Simulation summary

LDA gives monoclinic ZrPtS₄ (space group #10) (-1% isotropic strain within the (100) plane) a ΔE vs. the undeformed cell of 1.835 meV/atom and an average in-plane stress (tensile positive) of -1.608 GPa.
PBEsol gives pyrochlore Y₂Hf₂O₇ (space group #227) (-3% biaxial strain in (001), no Poisson relaxation) a ΔE vs. the undeformed cell of 34.32 meV/atom and an average in-plane stress (tensile positive) of -14.93 GPa.
PBE predicts that trigonal ordered GaSb₀.₅As₀.₅ (space group #156) (+3% isotropic strain within the (0001) plane) has a ΔE vs. the undeformed cell of 16.01 meV/atom and an average in-plane stress (tensile positive) of 3.083 GPa.
PBE predicts that zinc-blende GeC (space group F-43m) (+2% biaxial strain in the (001) plane, other dimensions held) has a ΔE vs. the undeformed cell of 11.85 meV/atom and an average in-plane stress (tensile positive) of 7.534 GPa.
MEAM (force field) gives orthorhombic Fe₃Co₂Ni₇ (space group #38) (-1% [001] uniaxial strain) a ΔE vs. the undeformed cell of 0.893 meV/atom and a longitudinal stress in uniaxial tension (+) or compression (−) of -2.577 GPa.
SevenNet-0 (machine-learned potential) predicts that a two-dimensional crystal of GeBiInTe₄ (+2.4% uniaxial strain along the shortest lattice vector, other dimensions fixed) has a ΔE vs. the undeformed cell of 1.310 meV/atom and an in-plane uniaxial stress (+ tensile, − compressive) of 0.975 N/m.
PET-OMat-S (machine-learned potential) gives hexagonal ordered MnSe₀.₅Te₀.₅ (space group #187) (-1.6% isotropic strain within the (0001) plane) a ΔE vs. the undeformed cell of 2.246 meV/atom and an average in-plane stress (tensile positive) of -0.951 GPa.
PBE gives orthorhombic ordered Cd₀.₅Hg₀.₅S₀.₅Te₀.₅ (space group #25) (+1% biaxial strain in (001), no Poisson relaxation) a ΔE vs. the undeformed cell of 1.490 meV/atom and an average in-plane stress (tensile positive) of 0.882 GPa.